Compound & Space group & Case & Functional & Remark & Result \\
\hline
LuMoO$_{4}$ & C2/c & temperature: 300 & HSE06 & without scattering by spins & HSE06 BTE lattice thermal conductivity κ$_{L}$ in the best-conducting direction at 300 K 6.07 W m⁻¹ K⁻¹; average lattice thermal conductivity without isotope scattering at 300 K from the Boltzmann transport equation using HSE06 5.40 W m⁻¹ K⁻¹; lattice thermal conductivity κ$_{a}$ at 300 K (Boltzmann transport, HSE06 hybrid functional) 6.05 W m⁻¹ K⁻¹; BTE-calculated LTC along the b axis at 300 K using HSE06 4.37 W m⁻¹ K⁻¹; κ$_{L}$ along c at 300 K (HSE06, phonon BTE) 5.94 W m⁻¹ K⁻¹ \\
Mg$_{2}$InPN$_{4}$ & Pmn2$_{1}$ & - & HSE06 & - & HSE06 BTE lattice thermal conductivity κ$_{L}$ in the best-conducting direction at 300 K 34.78 W m⁻¹ K⁻¹; HSE06 gain in phonon thermal conductivity at 300 K on removing isotope scattering 1.91 % \\
Mg$_{2}$ZnP$_{2}$ & P3m1 & temperature: 300 & HSE06 & - & HSE06 BTE lattice thermal conductivity κ$_{L}$ in the best-conducting direction at 300 K 2.27 W m⁻¹ K⁻¹; average lattice thermal conductivity without isotope scattering at 300 K from the Boltzmann transport equation using HSE06 2.02 W m⁻¹ K⁻¹; Γ$_{4ph}$/Γ$_{total}$ of heat-carrying modes (300 K, BTE, HSE06) 10.7 %; phonon mean free path at 50% cumulative lattice thermal conductivity at 300 K (BTE, HSE06) 12.7 nm; lattice thermal conductivity κ$_{a}$ at 300 K (Boltzmann transport, HSE06 hybrid functional) 2.27 W m⁻¹ K⁻¹; BTE-calculated LTC along the b axis at 300 K using HSE06 2.27 W m⁻¹ K⁻¹ \\
Y$_{2}$MgTe$_{4}$ & Fd$\bar{3}$m & temperature: 300 & HSE06 & - & HSE06 BTE lattice thermal conductivity κ$_{L}$ in the best-conducting direction at 300 K 3.47 W m⁻¹ K⁻¹; average lattice thermal conductivity without isotope scattering at 300 K from the Boltzmann transport equation using HSE06 3.51 W m⁻¹ K⁻¹; Γ$_{4ph}$/Γ$_{total}$ of heat-carrying modes (300 K, BTE, HSE06) 13.1 %; phonon mean free path at 50% cumulative lattice thermal conductivity at 300 K (BTE, HSE06) 90.4 nm; lattice thermal conductivity κ$_{a}$ at 300 K (Boltzmann transport, HSE06 hybrid functional) 3.47 W m⁻¹ K⁻¹; BTE-calculated LTC along the b axis at 300 K using HSE06 3.47 W m⁻¹ K⁻¹ \\
Al4SiO8 & C2/m & - & HSE06 & - & HSE06 BTE lattice thermal conductivity κ$_{L}$ in the best-conducting direction at 300 K 42.74 W m⁻¹ K⁻¹; HSE06 gain in phonon thermal conductivity at 300 K on removing isotope scattering 0.23 % \\
HfAsTe & Immm & temperature: 300 & HSE06 & without scattering by electrons; metallic, and in good metals electrons carry most of the heat; the lattice part leaves out scattering by electrons, so may be too high & HSE06 BTE lattice thermal conductivity κ$_{L}$ in the best-conducting direction at 300 K 16.27 W m⁻¹ K⁻¹; average lattice thermal conductivity without isotope scattering at 300 K from the Boltzmann transport equation using HSE06 15.09 W m⁻¹ K⁻¹; lattice thermal conductivity κ$_{a}$ at 300 K (Boltzmann transport, HSE06 hybrid functional) 15.26 W m⁻¹ K⁻¹; BTE-calculated LTC along the b axis at 300 K using HSE06 16.27 W m⁻¹ K⁻¹; κ$_{L}$ along c at 300 K (HSE06, phonon BTE) 11.27 W m⁻¹ K⁻¹ \\
zinc-blende magnesium telluride & - & temperature: 300 & HSE06 & - & HSE06 BTE lattice thermal conductivity κ$_{L}$ in the best-conducting direction at 300 K 17.63 W m⁻¹ K⁻¹; average lattice thermal conductivity without isotope scattering at 300 K from the Boltzmann transport equation using HSE06 18.58 W m⁻¹ K⁻¹; Γ$_{4ph}$/Γ$_{total}$ of heat-carrying modes (300 K, BTE, HSE06) 20.0 %; phonon mean free path at 50% cumulative lattice thermal conductivity at 300 K (BTE, HSE06) 134.8 nm; lattice thermal conductivity κ$_{a}$ at 300 K (Boltzmann transport, HSE06 hybrid functional) 17.63 W m⁻¹ K⁻¹; BTE-calculated LTC along the b axis at 300 K using HSE06 17.63 W m⁻¹ K⁻¹ \\
Li$_{2}$CaSiO$_{4}$ (lithium calcium silicate) & I$\bar{4}$2m & temperature: 300 & HSE06 & - & HSE06 BTE lattice thermal conductivity κ$_{L}$ in the best-conducting direction at 300 K 7.40 W m⁻¹ K⁻¹; average lattice thermal conductivity without isotope scattering at 300 K from the Boltzmann transport equation using HSE06 6.63 W m⁻¹ K⁻¹; Γ$_{4ph}$/Γ$_{total}$ of heat-carrying modes (300 K, BTE, HSE06) 13.3 %; phonon mean free path at 50% cumulative lattice thermal conductivity at 300 K (BTE, HSE06) 18.5 nm; lattice thermal conductivity κ$_{a}$ at 300 K (Boltzmann transport, HSE06 hybrid functional) 7.40 W m⁻¹ K⁻¹; BTE-calculated LTC along the b axis at 300 K using HSE06 7.40 W m⁻¹ K⁻¹ \\
orthorhombic LaGaO3 & Pnma & temperature: 300 & HSE06 & - & HSE06 BTE lattice thermal conductivity κ$_{L}$ in the best-conducting direction at 300 K 5.65 W m⁻¹ K⁻¹; average lattice thermal conductivity without isotope scattering at 300 K from the Boltzmann transport equation using HSE06 5.03 W m⁻¹ K⁻¹; Γ$_{4ph}$/Γ$_{total}$ of heat-carrying modes (300 K, BTE, HSE06) 5.7 %; phonon mean free path at 50% cumulative lattice thermal conductivity at 300 K (BTE, HSE06) 35.9 nm; lattice thermal conductivity κ$_{a}$ at 300 K (Boltzmann transport, HSE06 hybrid functional) 4.91 W m⁻¹ K⁻¹; BTE-calculated LTC along the b axis at 300 K using HSE06 4.47 W m⁻¹ K⁻¹ \\
FeAs4 & C2221 & temperature: 300 & HSE06 & - & HSE06 BTE lattice thermal conductivity κ$_{L}$ in the best-conducting direction at 300 K 17.05 W m⁻¹ K⁻¹; average lattice thermal conductivity without isotope scattering at 300 K from the Boltzmann transport equation using HSE06 14.79 W m⁻¹ K⁻¹; Γ$_{4ph}$/Γ$_{total}$ of heat-carrying modes (300 K, BTE, HSE06) 2.6 %; phonon mean free path at 50% cumulative lattice thermal conductivity at 300 K (BTE, HSE06) 79.3 nm; lattice thermal conductivity κ$_{a}$ at 300 K (Boltzmann transport, HSE06 hybrid functional) 17.05 W m⁻¹ K⁻¹; BTE-calculated LTC along the b axis at 300 K using HSE06 14.07 W m⁻¹ K⁻¹ \\
Ba6ZrO8 & Fm-3m & temperature: 300 & HSE06 & - & HSE06 BTE lattice thermal conductivity κ$_{L}$ in the best-conducting direction at 300 K 1.67 W m⁻¹ K⁻¹; average lattice thermal conductivity without isotope scattering at 300 K from the Boltzmann transport equation using HSE06 1.68 W m⁻¹ K⁻¹; Γ$_{4ph}$/Γ$_{total}$ of heat-carrying modes (300 K, BTE, HSE06) 16.0 %; phonon mean free path at 50% cumulative lattice thermal conductivity at 300 K (BTE, HSE06) 5.0 nm; lattice thermal conductivity κ$_{a}$ at 300 K (Boltzmann transport, HSE06 hybrid functional) 1.67 W m⁻¹ K⁻¹; BTE-calculated LTC along the b axis at 300 K using HSE06 1.67 W m⁻¹ K⁻¹ \\
Lu2Sn2O7 & Fd-3m & temperature: 300 & HSE06 & - & HSE06 BTE lattice thermal conductivity κ$_{L}$ in the best-conducting direction at 300 K 2.34 W m⁻¹ K⁻¹; average lattice thermal conductivity without isotope scattering at 300 K from the Boltzmann transport equation using HSE06 2.35 W m⁻¹ K⁻¹; Γ$_{4ph}$/Γ$_{total}$ of heat-carrying modes (300 K, BTE, HSE06) 15.0 %; phonon mean free path at 50% cumulative lattice thermal conductivity at 300 K (BTE, HSE06) 21.8 nm; lattice thermal conductivity κ$_{a}$ at 300 K (Boltzmann transport, HSE06 hybrid functional) 2.34 W m⁻¹ K⁻¹; BTE-calculated LTC along the b axis at 300 K using HSE06 2.34 W m⁻¹ K⁻¹ \\